Formula & Space group & Functional & m_e* (DOS) [mₑ] & Electron effective density of states (Nc) at room temperature [cm⁻³] & ΔE to next CB [eV] & Hole effective mass [mₑ] & Hole DOS mass m_dh [mₑ] & Effective valence band density of states (300 K) [cm⁻³] \\
\hline
C6H9N5Pd & P-1 & r²SCAN+rVV10 & 6.5 & 4.2e+20 & 0.19 & 4.7 & 8.3 & 6e+20 \\
AgBr4In & P-42c & r²SCAN+rVV10 & 0.40 & 6.4e+18 & 0.66 & 2.6 & 7.5 & 5.1e+20 \\